Calculated properties

| crystal | system | method | remark | result |
|---|---|---|---|---|
| gaseous GeCl2(SMe2) | name: dichloro(dimethyl sulfide)germanium | G0W0@ωB97X-D3(BJ)//ωB97X-D3(BJ) | not checked against measurements | binding energy of occupied level 14 (counted from the highest, with levels of like energy grouped) 20.8 eV; binding energy of occupied level 15 (counted from the highest, with levels of like energy grouped) 23.7 eV; binding energy of occupied level 16 (counted from the highest, with levels of like energy grouped) 23.8 eV; binding energy of occupied level 17 (counted from the highest, with levels of like energy grouped) 24.3 eV; binding energy of occupied level 18 (counted from the highest, with levels of like energy grouped) 26.2 eV |
| gaseous SiMe3(O2CH) | name: (formato)trimethylsilane | G0W0@ωB97X-D3(BJ)//ωB97X-D3(BJ) | not checked against measurements | binding energy of occupied level 14 (counted from the highest, with levels of like energy grouped) 21.0 eV; binding energy of occupied level 15 (counted from the highest, with levels of like energy grouped) 22.4 eV; binding energy of occupied level 16 (counted from the highest, with levels of like energy grouped) 23.4 eV; binding energy of occupied level 17 (counted from the highest, with levels of like energy grouped) 31.2 eV; binding energy of occupied level 18 (counted from the highest, with levels of like energy grouped) 33.6 eV |
| gaseous SnMe3(OPh) | name: trimethyl(phenoxo)tin | G0W0@ωB97X-D3(BJ)//ωB97X-D3(BJ) | not checked against measurements | binding energy of occupied level 14 (counted from the highest, with levels of like energy grouped) 16.2 eV; binding energy of occupied level 15 (counted from the highest, with levels of like energy grouped) 17.1 eV; binding energy of occupied level 16 (counted from the highest, with levels of like energy grouped) 19.0 eV; binding energy of occupied level 17 (counted from the highest, with levels of like energy grouped) 19.5 eV; binding energy of occupied level 18 (counted from the highest, with levels of like energy grouped) 22.4 eV; binding energy of occupied level 19 (counted from the highest, with levels of like energy grouped) 23.0 eV |
| gaseous Ga(NH2)(NHtBu)2 | name: amidobis(tert-butylamido)gallium | G0W0@ωB97X-D3(BJ)//ωB97X-D3(BJ) | not checked against measurements | binding energy of occupied level 14 (counted from the highest, with levels of like energy grouped) 15.1 eV; binding energy of occupied level 15 (counted from the highest, with levels of like energy grouped) 15.6 eV; binding energy of occupied level 16 (counted from the highest, with levels of like energy grouped) 16.0 eV; binding energy of occupied level 17 (counted from the highest, with levels of like energy grouped) 16.2 eV; binding energy of occupied level 18 (counted from the highest, with levels of like energy grouped) 18.2 eV; binding energy of occupied level 19 (counted from the highest, with levels of like energy grouped) 22.2 eV |
| gaseous SnF4(SMe2) | name: (dimethyl sulfide)tetrafluorotin | G0W0@ωB97X-D3(BJ)//ωB97X-D3(BJ) | not checked against measurements | binding energy of occupied level 14 (counted from the highest, with levels of like energy grouped) 18.4 eV; binding energy of occupied level 15 (counted from the highest, with levels of like energy grouped) 21.4 eV; binding energy of occupied level 16 (counted from the highest, with levels of like energy grouped) 24.3 eV; binding energy of occupied level 17 (counted from the highest, with levels of like energy grouped) 26.8 eV; binding energy of occupied level 18 (counted from the highest, with levels of like energy grouped) 35.4 eV; binding energy of occupied level 19 (counted from the highest, with levels of like energy grouped) 36.0 eV |
| gaseous InCl2(SMe) | name: dichloro(methanethiolato)indium | G0W0@ωB97X-D3(BJ)//ωB97X-D3(BJ) | not checked against measurements | binding energy of occupied level 14 (counted from the highest, with levels of like energy grouped) 26.2 eV |
| gaseous InCl2(OMe) | name: dichloro(methoxo)indium | G0W0@ωB97X-D3(BJ)//ωB97X-D3(BJ) | not checked against measurements | binding energy of occupied level 14 (counted from the highest, with levels of like energy grouped) 26.4 eV; binding energy of occupied level 15 (counted from the highest, with levels of like energy grouped) 26.5 eV; binding energy of occupied level 16 (counted from the highest, with levels of like energy grouped) 30.6 eV |
| gaseous Al(dmae) | name: (2-dimethylaminoethoxo)aluminium | G0W0@ωB97X-D3(BJ)//ωB97X-D3(BJ) | not checked against measurements | binding energy of occupied level 14 (counted from the highest, with levels of like energy grouped) 21.5 eV; binding energy of occupied level 15 (counted from the highest, with levels of like energy grouped) 23.8 eV; binding energy of occupied level 16 (counted from the highest, with levels of like energy grouped) 24.1 eV; binding energy of occupied level 17 (counted from the highest, with levels of like energy grouped) 29.2 eV; binding energy of occupied level 18 (counted from the highest, with levels of like energy grouped) 30.2 eV |
| gaseous AlF3(SMe2) | name: (dimethyl sulfide)trifluoroaluminium | G0W0@ωB97X-D3(BJ)//ωB97X-D3(BJ) | not checked against measurements | binding energy of occupied level 14 (counted from the highest, with levels of like energy grouped) 21.2 eV; binding energy of occupied level 15 (counted from the highest, with levels of like energy grouped) 24.2 eV; binding energy of occupied level 16 (counted from the highest, with levels of like energy grouped) 26.6 eV; binding energy of occupied level 17 (counted from the highest, with levels of like energy grouped) 35.6 eV |
| gaseous B(allyl)Cl2 | name: (allyl)dichloroborane | G0W0@ωB97X-D3(BJ)//ωB97X-D3(BJ) | not checked against measurements | binding energy of occupied level 14 (counted from the highest, with levels of like energy grouped) 22.6 eV; binding energy of occupied level 15 (counted from the highest, with levels of like energy grouped) 25.3 eV; binding energy of occupied level 16 (counted from the highest, with levels of like energy grouped) 25.5 eV; binding energy of occupied level 17 (counted from the highest, with levels of like energy grouped) 26.5 eV |
| gaseous PMe2(tBu) | name: (tert-butyl)dimethylphosphine | G0W0@ωB97X-D3(BJ)//ωB97X-D3(BJ) | not checked against measurements | binding energy of occupied level 14 (counted from the highest, with levels of like energy grouped) 22.3 eV; binding energy of occupied level 15 (counted from the highest, with levels of like energy grouped) 23.4 eV; binding energy of occupied level 16 (counted from the highest, with levels of like energy grouped) 25.5 eV |
| gaseous AlCl2(StBu) | name: (tert-butanethiolato)dichloroaluminium | G0W0@ωB97X-D3(BJ)//ωB97X-D3(BJ) | not checked against measurements | binding energy of occupied level 14 (counted from the highest, with levels of like energy grouped) 16.0 eV; binding energy of occupied level 15 (counted from the highest, with levels of like energy grouped) 18.3 eV; binding energy of occupied level 16 (counted from the highest, with levels of like energy grouped) 21.9 eV; binding energy of occupied level 17 (counted from the highest, with levels of like energy grouped) 22.7 eV; binding energy of occupied level 18 (counted from the highest, with levels of like energy grouped) 25.1 eV; binding energy of occupied level 19 (counted from the highest, with levels of like energy grouped) 26.2 eV |
| gaseous Sb(SiMe3)Cl2 | name: dichloro(trimethylsilyl)antimony | G0W0@ωB97X-D3(BJ)//ωB97X-D3(BJ) | not checked against measurements | binding energy of occupied level 14 (counted from the highest, with levels of like energy grouped) 22.4 eV; binding energy of occupied level 15 (counted from the highest, with levels of like energy grouped) 23.3 eV; binding energy of occupied level 16 (counted from the highest, with levels of like energy grouped) 24.3 eV; binding energy of occupied level 17 (counted from the highest, with levels of like energy grouped) 24.9 eV |
| gaseous BMe2(OAc) | name: (acetato)dimethylborane | G0W0@ωB97X-D3(BJ)//ωB97X-D3(BJ) | not checked against measurements | binding energy of occupied level 14 (counted from the highest, with levels of like energy grouped) 21.8 eV; binding energy of occupied level 15 (counted from the highest, with levels of like energy grouped) 22.7 eV; binding energy of occupied level 16 (counted from the highest, with levels of like energy grouped) 25.2 eV; binding energy of occupied level 17 (counted from the highest, with levels of like energy grouped) 31.0 eV; binding energy of occupied level 18 (counted from the highest, with levels of like energy grouped) 35.0 eV |